When CH₃I adsorbed on the Al-terminated Ni₂Al₃(101̄1) surface is calculated with rev-vdW-DF2, the ΔE_ZPE upon adsorption is -0.01 eV, the net Bader charge of the adsorbate is -0.25 e, the work function shift on adsorption at 1 adsorbate per 1.21 nm² is -0.28 eV and the highest unscaled harmonic adsorbate frequency ω_max is 3110 cm^-1. When PH₃ adsorbed on the Si-terminated Mo₅Si₃(110) surface is calculated with rev-vdW-DF2, the ΔE_ZPE upon adsorption is 0.07 eV, the net Bader charge of the adsorbate is -0.15 e, the work function shift on adsorption at 1 adsorbate per 1.01 nm² is -0.54 eV and the highest unscaled harmonic adsorbate frequency ω_max is 2285 cm^-1. We ran rev-vdW-DF2 on C₂H₄ adsorbed on the Si-terminated HfSi(210) surface (b < c < a) and found that its ΔE_ZPE upon adsorption is 0.04 eV, its net Bader charge of the adsorbate is -0.14 e, its work function shift on adsorption at 1 adsorbate per 1.07 nm² is -0.25 eV and its highest unscaled harmonic adsorbate frequency ω_max is 3145 cm^-1. When Al(CH3CH(CH2)CH3)2(acac) adsorbed on Al/Cu-terminated η2-CuAl(001) (axes b < c < a) (acac: acetylacetonate) is calculated with rev-vdW-DF2, the ΔE_ZPE upon adsorption is -0.02 eV, the net Bader charge of the adsorbate is -1.71 e, the work function shift on adsorption at 1 adsorbate per 1.48 nm² is -0.22 eV and the highest unscaled harmonic adsorbate frequency ω_max is 3055 cm^-1. We ran rev-vdW-DF2 on Al(C₂H₅)I₂ on θ-CuAl₂(101), Al/Cu termination (remark: some starts fell apart, so it may be short-lived) and found that its ΔE_ZPE upon adsorption is 0 eV, its net Bader charge of the adsorbate is -0.18 e, its work function shift on adsorption at 1 adsorbate per 1.41 nm² is -0.05 eV and its highest unscaled harmonic adsorbate frequency ω_max is 2981 cm^-1. We ran rev-vdW-DF2 on SiF₃CH₃ on (010)-oriented NiSi with a mixed Ni/Si terminating layer (crystal axes chosen so that b < a < c) and found that its ΔE_ZPE upon adsorption is 0.01 eV, its net Bader charge of the adsorbate is -0.06 e, its work function shift on adsorption at 1 adsorbate per 1.16 nm² is -0.04 eV and its highest unscaled harmonic adsorbate frequency ω_max is 3036 cm^-1. When PH₃* on Al/Ru-terminated RuAl(110) is calculated with rev-vdW-DF2 (remark: some starts fell apart, so it may be short-lived), the ΔE_ZPE upon adsorption is 0.09 eV, the net Bader charge of the adsorbate is 0.09 e, the work function shift on adsorption at 1 adsorbate per 1.01 nm² is -0.44 eV and the highest unscaled harmonic adsorbate frequency ω_max is 2310 cm^-1. When cyclo[CH₂CH₂CH₂CH₂CHCH] adsorbed on Mo/Si-terminated tetragonal MoSi₂(110) is calculated with rev-vdW-DF2, the ΔE_ZPE upon adsorption is -0.02 eV, the net Bader charge of the adsorbate is -1.30 e, the work function shift on adsorption at 1 adsorbate per 1.25 nm² is -0.49 eV and the highest unscaled harmonic adsorbate frequency ω_max is 2968 cm^-1. We ran rev-vdW-DF2 on CH₃C(CH₂)CH₃* on Hf/N-terminated HfN(100) and found that its ΔE_ZPE upon adsorption is -0.07 eV, its net Bader charge of the adsorbate is -1.12 e, its work function shift on adsorption at 1 adsorbate per 1.03 nm² is 0.60 eV and its highest unscaled harmonic adsorbate frequency ω_max is 2934 cm^-1. When MoH2Cp2 adsorbed on Mo(111) is calculated with rev-vdW-DF2 (remark: an adsorbate's ring lies on the surface, and has nearly left its metal; some starts fell apart, so it may be short-lived), the ΔE_ZPE upon adsorption is -0.22 eV, the net Bader charge of the adsorbate is -1.81 e and the work function shift on adsorption at 1 adsorbate per 1.55 nm² is -0.57 eV.